* a-Al$_2$O$_3$ slab with 7.2 surface OH per nm², reaction O-H* + MoCl5 → O-MoCl4* + HCl at a full inhibitor layer of (dimethylamino)trimethylsilane (bound by SiMe3(NMe2) + H* → SiC3H9* + C2H7N; 2.7 per nm²), 1.11 nm² cell: r2SCAN+rVV10 (remark: one patch of a glass that a learned potential made; the slab has a lower form) QTAIM charge of the reacting O atom at the transition state -1.08 e, QTAIM charge of the reacting H atom at the transition state 0.47 e, QTAIM charge of the reacting Mo atom at the transition state 2.21 e, QTAIM charge of the reacting Cl atom at the transition state -0.47 e
* a-InGaZnO (In:Ga:Zn = 4:2:3), In atom (with a share of the trapped electrons; neighbours O at 2.18, 2.19, 2.20 and 2.30 Å; nearest metal In at 3.03 Å; 1.41 Å from the defect) at an O vacancy holding one H (charge -1; as H on metal; the missing O was bonded to 1 In, 1 Ga and 2 Zn; nearest metals In at 1.4 Å, In at 2.1 Å, In at 2.1 Å, Zn at 3.0 Å and Ga at 3.4 Å): HSE06 ΔSCF on r2SCAN geometries (remark: not checked against measurements; a learned potential made the glass; metals trap two of the electrons, and in HSE06 such forms are almost never as stable as charge +1; without the cell's charged background, about 0.2 eV higher per unit of positive charge) XPS chemical shift ΔE$_b$ of the In 3d level relative to its mean in the defect-free film -0.43 eV
* gas-phase ion-pair formation e⁻ + PHMe → PH⁻ + CH3⁺ + e⁻: r2SCAN-D4//ωB97X-D3(BJ) (remark: not checked against measurements) thermochemical onset at 0 K 11.89 eV
* cubic strontium titanate (Pm-3m), Nb at the Ti position (Nb$_{\mathrm{Ti}}$): r2SCAN with HSE06 band edges (remark: a further charge may be stable; this method missed its lab check) maximum stable charge state 1 e, lowest stable charge state 0.00 e
* clean Mo(110), reaction Mo(NMe2)4 → C8H23MoN4* + H* (by C-H scission; Mo(NMe2)4 = tetrakis(dimethylamido)molybdenum) at a full inhibitor layer of acetylacetone (enol) (bound by Hacac → C5H7O2* + ½ H2; 3.3 per nm²), less one molecule per cell,, 1.54 nm² cell: r2SCAN+rVV10 (remark: an unconfirmed saddle) QTAIM charge of the reacting Mo atom at the transition state 0.30 e, QTAIM charge of the reacting C atom at the transition state 0.32 e, QTAIM charge of the reacting H atom at the transition state -0.31 e
* S solute atom at the Σ3 (112) symmetric tilt grain boundary about [1-10] in fcc Cu, most stable site, one solute atom per 0.63 nm²: r2SCAN meta-GGA smallest S-Cu spacing around the S solute 2.41 Å, Bader charge of the S solute -0.77 e, Voronoi volume of the S solute 12.1 Å3
* pre-reaction complex of the gas-phase protolysis WF$_6$ + (CH$_3$)$_3$CNH$_2$ → W((CH$_3$)$_3$CNH)F$_5$ + HF, singlet: PBE0-D3(BJ)//ωB97X-D3(BJ) (remark: not checked against measurements) ΔH(298 K) relative to separated reactants -48.9 kJ/mol
* SiH2I2 adsorbed on Si-terminated PtSi(011) (axes b < a < c) precovered with 3.8 CH2CHCH2 per nm², 1.58 nm² cell: r2SCAN+rVV10//rev-vdW-DF2 (remark: the same calculation in rev-vdW-DF2 missed its lab check on clean surfaces; it binds differently on the clean surface) ΔE$_{ads}$ relative to the clean surface (positive = weaker adsorption) 0.07 eV
* amorphous Ga-Zn-O with Ga:Zn = 1:5, nearest metal to an H on metal at an O vacancy holding one H (charge -1; with two electrons trapped on metals): r2SCAN meta-GGA (remark: such values missed their lab check; a learned potential made the glass; some sites may ionize in a larger cell; most sites are probably less stable than at charge +1) zinc-67 quadrupolar coupling magnitude C_Q averaged across 5 sites where the atom is zinc 18.5 MHz, minimum magnitude of the ⁶⁷Zn quadrupolar coupling constant C_Q over 5 sites where that atom is Zn 10.8 MHz, maximum absolute nuclear quadrupole coupling constant C_Q of zinc-67 among 5 sites where that atom is zinc 25.5 MHz, ⁶⁷Zn NQCC (C_Q) magnitude scatter (1σ, N = 5 Zn sites) 6.0 MHz
* t-ZrO$_2$:Y (P42/nmc) with 6.25% Y on the cation sublattice and 1.56% charge-compensating V_O on the O sublattice, clamped to the polar phase's (111) plane at -2% biaxial strain, in its own lowest orientation, one quasi-random Zr30Y2O63 cell: r2SCAN+rVV10 V per cation 33.49 Å3, σ$_∥$ (mean in-plane stress, tensile positive) -3.2 GPa
* amorphous InGaZnO$_4$ surface with OH at an areal density of 6.9 nm⁻², S atom (in SH; bonded to H, and to Zn of the surface; accepting 2 H bonds from O, donating an H bond to O) of reacted H2S (split into SH (on Zn) and H (on O)), coverage 0.86 per nm²: PBEsol ΔSCF on r2SCAN+rVV10 geometries (remark: not checked against measurements; one small patch, and a learned potential made the glass; the surface is metastable, as it has a lower form; other products may be lower) S 2p3/2 BE shift from S with 2 bonded H neighbors in H$_2$S vapor -3.61 eV
* iridium (Ir) (Fm-3m), in shear on (110) along [1-10], other stresses relaxed: DFT (PBEsol) (remark: not checked against measurements; in r2SCAN an instability sets in before the peak) engineering shear strain at peak shear stress 26.3 %
* amorphous SiC:H with a hydrogen content of 42 at.% (simulation cell Si$_{40}$C$_{44}$H$_{60}$), reaction Si-H + HCl → Si-Cl + H2 of one molecule with one Si-H bond, at one 1.48 Å bond picked as typical, with the attacked Si bonded to H at 1.48, C at 1.85, C at 1.87 and C at 1.89 Å, and the leaving H to 1 Si: r2SCAN+rVV10 (remark: the glass is a bond-switching model) zero-point contribution to the precursor-state energy (referenced to the gas-phase molecule and pristine glass) 0.05 eV, zero-point energy (ZPE) contribution to the transition state energy, referenced to the isolated molecule and the empty glass 0.05 eV, ZPE correction to the reaction energy (relative to the free gas and the empty glass, by-product removed to the gas phase) -0.10 eV
* one Cd atom on free-standing monolayer h-BN with a single B vacancy: RPBE on r2SCAN+rVV10 geometries (remark: the same calculation in r2SCAN+rVV10 missed its lab check) adsorption energy at the most stable site, relative to the isolated atom (positive = bound) 2.19 eV, E$_{TS}$ (through-sheet penetration, free atom = 0) -0.37 eV, energy of the lowest-energy site referenced to the adatom on the pristine sheet -2.31 eV, energy change from an adatom on the pristine sheet to the transition state for crossing the sheet -0.49 eV
* gas-phase reaction AlH2(iPr-amd) → AlH(CH3CH(CH3)NC(CH2)NCH(CH3)CH3) + H2, iPr-amd: N,N'-diisopropylacetamidinate: r2SCAN-D4//PBE0-D3(BJ) (remark: the same calculation in ωB97M-V missed its lab check on main-group barriers) ΔH‡_298 (single step) 194.7 kJ/mol
* amorphous In-Ga-Zn oxide (In:Ga:Zn = 1:4:1), O atom (bonded to 1 In, 2 Ga and 1 Zn; 3.49 Å from the defect) at interstitial H (charge +1; as a hydroxyl; nearest metals Ga at 2.5 Å, In at 2.7 Å, Ga at 2.8 Å, In at 3.1 Å and Ga at 3.2 Å): r2SCAN meta-GGA (remark: not checked against measurements; a learned potential made the glass; without the cell's charged background, about 0.2 eV higher per unit of positive charge; with the core hole its sign may differ) initial-state oxygen 1s core-electron binding energy minus its mean value in the film without defects 0.63 eV, initial-state O 1s core-level shift (CLS) from the same atom's binding energy in the pristine structure 0.11 eV
* rhodium (Rh) (Fm-3m), (243) facet, unreconstructed, vicinal to (111): DFT (PBEsol) (remark: not checked against measurements) surface energy 2.8 J m⁻²
* the aqueous equilibrium [Pb(H2O)6]²⁺ + NH3 ⇌ [Pb(NH3)(H2O)5]²⁺ + H2O: PBE0-D3(BJ)/SMD//B3LYP-D4 with 12 explicit outer waters (remark: the same calculation in ωB97M-V/SMD missed its lab check; the method's mean absolute error on like measurements is 2.2 log units) log K for binding at 25 °C 3.3
* MnP-type NiSi (Pnma): r2SCAN meta-GGA (remark: not checked against measurements) electron-phonon coupling constant λ 0.228, electron–phonon transport coupling parameter λ$_{tr}$ for current along a 0.284, electron–phonon transport coupling parameter λ$_{tr}$ for current along b 0.285, λ$_{tr}$,c 0.223, ω$_{ln}$ (log-averaged phonon frequency) 24.1 meV
* cubic indium oxide, Si at the In position adjacent to Si at the In position (Si$_{\mathrm{In}}$–Si$_{\mathrm{In}}$), charge +2, on the In site with 6 O at 2.13 to 2.23 Å, atom: Si with 4 O at 1.65 to 1.69 Å, part of the defect: r2SCAN ΔSCF (remark: such values missed their lab check; the frozen core may make Si's shifts 10 to 20% too large) Si 2p BE shift referenced to the silicon-on-indium defect with charge +1 -0.31 eV, initial-state component of the Si 2p XPS chemical shift, referenced to silicon substituting for indium in the +1 charge state -0.64 eV, final-state contribution to the Si 2p core-level shift relative to Si on the In site in charge state +1 0.33 eV
* bare Ru(0001), surface Ru atom (bonded to 9 Ru, and to F of the adsorbate; level with the adsorbate-free surface's top heavy atom) beside reacted SiMe3F (split into C2H6FSi (on Ru) and CH3 (on Ru)), coverage 0.99 per nm²: r2SCAN ΔSCF on r2SCAN+rVV10 geometries (remark: its lab check passed, but had no case like this; other products may be lower) Ru 3d5/2 core-level binding energy (CLBE, Fermi-level reference, aligned to one measured peak) 279.80 eV, Ru 3d5/2 BE shift from the substrate signal -0.20 eV, Ru 3d5/2 initial-state shift vs. the substrate line -0.14 eV, Ru 3d5/2 XPS shift due to final-state effects, measured from the substrate's own peak -0.06 eV
* TaPd (P4/nmm), r2SCAN structure: HSE06 + Boltzmann transport with a constant relaxation time (remark: the same calculation in r2SCAN missed its lab check on Hall coefficients for a constant mean free path; a component's sign depends on the scattering that is assumed; so anisotropic that a polycrystal's value can lie far from the mean) ordinary Hall coefficient R$_0$ at 295 K in a weak field parallel to a (negative for electron-like carriers) 1.51 ×10⁻¹⁰ m³/C, low-field ordinary Hall coefficient R$_H$ at 295 K for B ∥ c 0.178 ×10⁻¹⁰ m³/C, directional mean of the ordinary Hall coefficient for ω$_{cτ}$ ≪ 1 at 295 K (R$_H$ < 0 for electrons) 1.07 ×10⁻¹⁰ m³/C
* NaCl-type MgO with 2 Be substituted for Mg per 16 formula units, one quasi-random cell, (001) film at +2% biaxial strain, space group P1: DD-PBE0 on r2SCAN+rVV10 geometries (remark: not checked against measurements) calculated band-gap energy 7.6 eV
* In3AlAs4 (P-43m), interstitial Zn, an ordered alloy, in the growth that favours it most, with chemical potentials relative to the elements of 0 eV for Zn: r2SCAN+rVV10 with HSE06 band edges + a hydrogenic model with r2SCAN's band mass (remark: a lower state may be missing; not checked against measurements) defect formation energy ΔH$_D$,q (q = +1, E$_F$ = E$_V$) 1.04 eV, defect formation energy ΔH$_D$,q (q = 0, E$_F$ = E$_V$) 2.07 eV
* 4H-silicon carbide (P6$_3$mc), Ca at the Si position (Ca$_{\mathrm{Si}}$), on the 2a site with 4 C neighbours at a mean 1.88 Å: HSE06 hybrid DFT photoluminescence linewidth at 300 K for recombination of a conduction-band electron with the defect in charge state -1 0.47 eV
* O$_2$* on Si-terminated tetragonal MoSi$_2$(112) with O* preadsorbed at 7.3 nm⁻², 1.24 nm² cell: rev-vdW-DF2 (remark: this method missed its lab check on clean surfaces; the surface itself rearranges; the layer rearranges into a lower form than its reference; an adsorbed state may be short-lived; it may split as it lands; the layer has a lower arrangement that the search missed; may include a further rebuilding of the surface) energy of adsorption (negative = exothermic) -3.67 eV
* amorphous SiO2 with 4.1 OH per nm², reaction O-H* + RuO4 → O-RuO3(OH)* at a full inhibitor layer of benzotriazole (bound by benzotriazole + OH* → C6H4N3* + H2O; 2.1 per nm²), 1.45 nm² cell: optB88-vdW//r2SCAN+rVV10 (remark: not checked against measurements; one patch of a glass that a learned potential made; the slab has a lower form) transition-state energy referenced to the reactants at infinite separation 0.81 eV, activation barrier relative to the adsorbed state 1.54 eV, shift of the transition-state energy by the inhibitor, inhibited less uninhibited surface, each at its best site 0.28 eV, ΔE$_{rxn}$ (separated reactants → adsorbed products) 0.59 eV
* first intermediate in the aqueous cleavage of the Ge-O bond of Ge(OH)3-OSi(OH)3 (a cluster model of SiGe's oxide) by HF, 3 further explicit waters, etchant at 1 mol/L, associative path; at this point: adduct: B3LYP-D4/C-PCM Ge–O_LG distance (LG: leaving group) 1.802 Å, germanium–fluorine distance in the new bond 1.877 Å, bond angle between the newly attached and departing groups 91 degrees
* β-Ga2O3 (C2/m), F on O's site next to N on O's site, charge +1, spin 1/2, on the O site with 3 Ga at a mean 1.91 Å and the O site with 3 Ga at a mean 1.87 Å, about C1 symmetry: HSE06 hybrid DFT spin population summed over all F atoms 0.00 electrons, spin population summed over all Ga atoms -0.01 electrons, spin population summed over all N atoms 0.89 electrons, spin population summed over all O atoms 0.12 electrons
* Pt$_5$AgP (P4/mmm), r2SCAN structure: HSE06 hybrid DFT (remark: the lattice has imaginary phonons at 295 K in one or more functionals) average carrier speed at the Fermi level 6.74 ×10⁵ m/s
* unimolecular decomposition of AlHBr$_2$(g) to AlBr$_2$(g) and H(g): PBE0-D3(BJ)//ωB97X-D3(BJ) (remark: not checked against measurements) bond dissociation energy D_0 3.27 eV
* MgAlSi (Pnma), (100) top surface, current along [010], single crystal with fully diffuse surfaces: r2SCAN + a Boltzmann size-effect model (remark: not checked against measurements; its bulk resistivity comes from a calculation that missed its lab check) film resistivity ρ at t = 5 nm, T = 295 K 12.6 μΩ cm, film resistivity ρ at t = 10 nm, T = 295 K 10.5 μΩ cm, film resistivity ρ at t = 20 nm, T = 295 K 9.32 μΩ cm